First-principles data

TlTi2Te4 in C2/m
functional: r2SCAN+rVV10
net spin moment: 0.0 μB/atom

monoclinic chromium phosphorus tetrasulfide (CrPS₄) in C2/m, #12
functional: r2SCAN+rVV10
closest P–S contact distance: 2.02 Å
closest Cr–S contact distance: 2.39 Å